Crystal & Symmetry & Case & Theory & Calculated band gap [eV] \\
\hline
ordered Sn0.25Ge0.5Si0.25 & Pmm2, #25 & - & WC & 0.00 \\
Na2CaSnSTe3 & Cm, #8 & - & HSE06 & 1.88 \\
Cd4SSeTe2 & Amm2 & - & SCAN & 0.74 \\
Ra3SrSe4 & Cmmm, #65 & on the lattice of Ra3SrS4 & r2SCAN & 2.28 \\